Computed values

compound & symmetry & system & theory & result \\
\hline
Ge1 N2 O1 Si1 & Cc, #9 & Ga$_{Si}$ defect, 16.7% Ga-doped & r2SCAN & unit-cell parameter a 9.231 Å; lattice constant b 5.666 Å; length of lattice vector c 5.034 Å; mean dopant–neighbour distance over the 4 closest atoms 1.871 Å; relative change in volume per atom 2.766 % \\
niobium vanadium carbide (NbVC) & P3m1, #156 & neutral Nb$_{V}$ defect (site 2 of 3), 36-atom supercell & optB88-vdW & D(E) averaged from about 0.4 eV below to about 0.4 eV above E$_F$ 0.631 states/eV per atom \\